Calculated properties

4.5×10²⁰ cm⁻³ Al-doped SiC (polytype 3C, F-43m, Si-site dopant fraction 0.926%), regularly spaced neutral dopants, constrained to the pristine r2SCAN cell, no SO coupling by DFT-r2SCAN (remark: not checked against measurements) -> shift on doping of the lowest level into which the valence band edge splits -0.238 eV, spectral weight of the lowest level into which the valence band edge splits 8 %, shift on doping of the second-lowest level into which the valence band edge splits 0.047 eV, spectral weight of the second-lowest level into which the valence band edge splits 91 %